First-principles data

- orthorhombic GaPtCa [Pnma, orthorhombic]: DFT-r2SCAN formation energy -1.0 eV/atom
- Fddd RuGa2(001) with a P63/mmc Mg(0001) overlayer: r2SCAN+rVV10 shortest distance across 2.66 Å, interface dipole -0.535 eV
- double perovskite BiLuSr2O6: DFT-HSE06 calculated band gap 3.6 eV
- orthorhombic Ca4OSe3 [Pmn21, orthorhombic]: DFT-HSE06 calculated least direct gap 3.30 eV, calculated band gap with spin-orbit coupling 3.25 eV
- Fm-3m NiSi2(111) on R-3c AlF3(0001), fit 2: r2SCAN+rVV10 (remark: this method failed a lab check: work of separation) work of separation 0.523 J/m²
- I4/mmm WSi2(110) on I4/m Ga2Te5(100): r2SCAN+rVV10 shortest distance across 2.59 Å, interface dipole -1.25 eV
- Ti on AlP(110): r2SCAN with HSE06 band edges (remark: this method failed a lab check: a barrier's change between two contacts on one III–V crystal; this method failed a lab check: a barrier's change between two nitrides or other such compounds on Si or Ge) electron barrier 0.418 eV, hole barrier 1.84 eV
- rhombohedral Cd3K2F8 [R-3m, rhombohedral]: DFT-r2SCAN shear modulus 13 GPa, Young's modulus 35 GPa